r²SCAN with HSE06 band edges run on MgZn3Se4 (space group P-43m), B on Se's site, an ordered alloy, in the growth that favours it most, with chemical potentials relative to the elements of -0.01 eV for B and -1.7 eV for Se (remark: not checked against measurements) finished: formation energy with Fermi level at valence band top (charge +3) = 1.82 eV, formation energy with Fermi level at valence band top (charge +2) = 2.70 eV, formation energy with Fermi level at valence band top (charge +1) = 3.67 eV, formation energy with Fermi level at valence band top (charge -1) = 5.70 eV, formation energy with Fermi level at valence band top (charge -2) = 7.79 eV
r²SCAN with HSE06 band edges run on rhombohedral BaTiO3, iridium dopant on a barium site, dopant-favourable growth limit, (Δμ_Ir, Δμ_Ba) = (0, -5.47) eV with respect to the elements (remark: not checked against measurements) finished: formation energy with Fermi level at valence band top (charge +5) = -3.88 eV, formation energy with Fermi level at valence band top (charge +4) = -2.95 eV, formation energy with Fermi level at valence band top (charge +3) = -1.74 eV, formation energy with Fermi level at valence band top (charge +2) = -0.42 eV, formation energy with Fermi level at valence band top (charge +1) = 0.87 eV, formation energy with Fermi level at valence band top (charge 0) = 3.61 eV
r²SCAN with HSE06 band edges run on inverse spinel Zn2SnO4 (space group #91), molybdenum dopant on a zinc site, 4a site, 6-fold coordinated by O, average neighbour distance 2.13 Å, at the chemical potentials giving the lowest formation energy, μ_Mo = -0.86 eV and μ_Zn = -0.48 eV referenced to the elements (remark: a lower state may be missing; an unsure finite-size correction; not checked against measurements) finished: formation energy with Fermi level at valence band top (charge +4) = -6.47 eV, formation energy with Fermi level at valence band top (charge +3) = -5.72 eV
r²SCAN+rVV10 with HSE06 band edges run on tetragonal Al2SbAs (space group #115), iridium dopant on an aluminum site, chemically ordered alloy, growth conditions giving the lowest formation energy, Δμ(Ir) = -1.59 eV, Δμ(Al) = -0.48 eV with respect to elemental Ir and Al (remark: not checked against measurements) finished: formation energy with Fermi level at valence band top (charge +2) = 2.93 eV, formation energy with Fermi level at valence band top (charge +1) = 3.01 eV, formation energy with Fermi level at valence band top (charge 0) = 3.47 eV, formation energy with Fermi level at valence band top (charge -1) = 4.69 eV, formation energy with Fermi level at valence band top (charge -2) = 6.44 eV, formation energy with Fermi level in mid gap = 3.47 eV
r²SCAN with HSE06 band edges run on orthorhombic Ta3N5, potassium interstitial defect, K chemical potential of -0.75 eV relative to its elemental reference (remark: a lower state may be missing; not checked against measurements) finished: formation energy with Fermi level at valence band top (charge +1) = -0.26 eV, formation energy with Fermi level in mid gap = 0.88 eV
r²SCAN with HSE06 band edges run on corundum-type Ga2O3, iridium dopant on a gallium site, dopant-favourable growth limit, (Δμ_Ir, Δμ_Ga) = (0, -3.04) eV with respect to the elements (remark: not checked against measurements) finished: formation energy with Fermi level at valence band top (charge +3) = -4.15 eV, formation energy with Fermi level at valence band top (charge +2) = -3.09 eV, formation energy with Fermi level at valence band top (charge +1) = -1.47 eV, formation energy with Fermi level at valence band top (charge 0) = 1.06 eV, formation energy with Fermi level in mid gap = 0.85 eV
r²SCAN with HSE06 band edges run on HfZrO4 (space group #65), rhodium dopant on a zirconium site, dopant-favourable growth limit, (Δμ_Rh, Δμ_Zr) = (-0.32, -8.68) eV with respect to the elements (remark: the host itself is unstable; the chemical potentials are unsure; not checked against measurements) finished: formation energy with Fermi level at valence band top (charge +2) = -0.89 eV, formation energy with Fermi level at valence band top (charge +1) = -0.22 eV, formation energy with Fermi level at valence band top (charge 0) = 1.02 eV, formation energy with Fermi level at valence band top (charge -1) = 2.92 eV, formation energy with Fermi level at valence band top (charge -2) = 6.89 eV, formation energy with Fermi level at valence band top (charge -3) = 11.21 eV
r²SCAN+rVV10 with HSE06 band edges run on Mg3CdTe4 (space group P-43m), Pd on Mg's site, an ordered alloy, in the growth that favours it most, with chemical potentials relative to the elements of -0.45 eV for Pd and -1.76 eV for Mg (remark: not checked against measurements) finished: formation energy with Fermi level at valence band top (charge +2) = 1.34 eV, formation energy with Fermi level at valence band top (charge +1) = 1.23 eV, formation energy with Fermi level at valence band top (charge 0) = 1.83 eV, formation energy with Fermi level at valence band top (charge -1) = 3.26 eV, formation energy with Fermi level at valence band top (charge -2) = 5.65 eV, formation energy with Fermi level in mid gap = 1.83 eV
r²SCAN with HSE06 band edges run on rutile GeO2 (space group P42/mnm), Gd on Ge's site, in the growth that favours it most, with chemical potentials relative to the elements of -8.31 eV for Gd and -3.25 eV for Ge (remark: the guest's 4f shell is frozen; not checked against measurements) finished: formation energy with Fermi level at valence band top (charge -1) = 5.97 eV, formation energy with Fermi level in mid gap = 4.09 eV
r²SCAN with HSE06 band edges run on tetragonal InAlP2 (space group #115), cobalt interstitial defect, best-case growth conditions for incorporation, μ_Co = -0.33 eV with the elemental standard state as zero (remark: a lower state may be missing; the defect may not keep this charge in a larger cell; an unsure finite-size correction; not checked against measurements) finished: formation energy with Fermi level at valence band top (charge +3) = 1.43 eV
r²SCAN+rVV10 with HSE06 band edges run on stibnite Sb2S3 (space group #62), ruthenium interstitial defect, best-case growth conditions for incorporation, μ_Ru = -1.16 eV with the elemental standard state as zero (remark: a lower state may be missing; an unsure finite-size correction; not checked against measurements) finished: formation energy with Fermi level at valence band top (charge +6) = -1.02 eV
DFT-HSE06 run on rhombohedral Pb2ZrTiO6 (space group #160), selenium dopant on an oxygen site, at the 9b lattice site, whose 1 titanium and 1 zirconium neighbours lie at a mean distance of 2.05 Å, chemical potentials fixed at their elemental values (remark: a lower state may be missing; an unsure finite-size correction; not checked against measurements) finished: formation energy with Fermi level at valence band top (charge +6) = -3.74 eV